Computed values

AgAlTe₄Zn₂ (I4̄, tetragonal), (102) facet; DFT (r2SCAN); γ_surf: 0.32 J/m²
InLi₂Pt (F4̄3m, cubic), (221) facet; DFT-PBEsol; γ_surf: 0.97 J/m²
La4MgTi3O12 (P-1), (112) surface; DFT (r2SCAN); γ_surf: 1.28 J/m²
Al₂CTi₆ (Fm3̄m, cubic), (100) facet; DFT (r2SCAN); γ_surf: 1.93 J/m²